DFT results

RPBE run on C at the Σ11 (113)[1-10] symmetric tilt grain boundary in fcc Rh, one solute atom per 0.84 nm² (remark: the same calculation in r2SCAN missed its lab check) finished: solute trapping energy at the most stable trap site relative to an interstitial site in bulk Rh, negative if trapped = -0.23 eV
RPBE run on oxygen segregated at the Rh(111)∥TiN(001) coincidence interface, one solute atom per 1.00 nm², matched at 16:11 surface cells, rotated by 4.3°, TiN strained by 2.4% and -0.8% (remark: not checked against measurements; an idealized interface, with no sites tried inside the TiN) finished: solute trapping energy at the most stable trap site relative to an interstitial site in bulk Rh, negative if trapped = -1.96 eV